Simulation summary

formula; space group; system; experiment; theory; result
TaN; Pm3̄m, no. 221; -; -; DFT-r2SCAN; DOS within ~0.2 eV of EF 0.708 states/eV per atom
Ga₂In₂AsSbP₂; Pm, no. 6; -; -; MS2; effective mass of electrons 0.07 mₑ
CaSnSeO6; P312; -; -; DFT-HSE06; θD from elastic constants 488.9 K
SnAg₂BeTe₄; I4̄2m, no. 121; +1.5% shear strain between [100] and [001]; -; PET-OMAD-S (machine-learned potential); "strain energy per atom 0.438 meV atom⁻¹; shear stress 0.311 GPa"
Mg₆CaSr₂N₆; P3̄1m, no. 162; -; -; DFT-PBEsol; effective mass of electrons 0.20 mₑ
Sc3In2GaN6; P3m1; -; -; rev-vdW-DF2; cell volume per atom 14.4 A^3/atom
Ti2MoAu; Fm-3m; -; -; DFT-PBEsol; cell volume per atom 15.6 A^3/atom
anti-CdI2-type Ta₂C; -; +2.4% shear strain between [11-20] and [1-100]; unstrained Ta2C (P-3m1): band gap = 0 eV (a metal, no gap); LDA (VWN); calculated Eg 0.00 eV
AlMgBa₄; P4/mmm, no. 123; -; -; SevenNet-0 (machine-learned potential); E_form -0.09 eV/atom
Mn4GaAl; Cmmm; -; -; r²SCAN+rVV10; calculated Eg 0.00 eV
Ca₆Se₃O₂; C2/m, no. 12; +0.5% biaxial strain in the (001) plane; -; GW (G0W0 from HSE06); calculated Eg 1.47 eV
AlAgSe₂; P3m1, no. 156; -; AlAgSe2 (chalcopyrite, I-42d): band gap = 2.55 eV; GW (G0W0 from HSE06); calculated Eg (direct) 2.345 eV
ZnLi3; Pm-3m; on the lattice of ZnAg3; -; DFT-HSE06; lowest zone-center optical phonon frequency (negative if imaginary) 178.2 cm^-1
MnNi5; Cmmm; +3.38% shear strain between [100] and [010]; -; MACE-MPA-0 (machine-learned potential); lowest zone-center optical phonon frequency (negative if imaginary) 158.0 cm^-1
β-Al2TiO5; Cmcm; -0.75% biaxial strain in the (100) plane; -; TASK; calculated Eg 3.79 eV
VTiBr₆; P3̄1m, no. 162; on the lattice of HfVBr6; -; r²SCAN+D3(BJ); total magnetic moment per atom 0.00 Bohr magnetons per atom